First-principles data

- In<sub>2</sub>TeS in R3m, #160: r2SCAN V/N 27 Å^3/atom
- AlHfSc in P4/nmm, #129: HSE06 V/N 22 Å^3/atom
- NbTaSnO<sub>6</sub> in Cm, #8, (001) plane strained biaxially by -0.5%: LDA V/N 14 Å^3/atom
- NaBeP in P63/mmc: r2SCAN V/N 17 Å^3/atom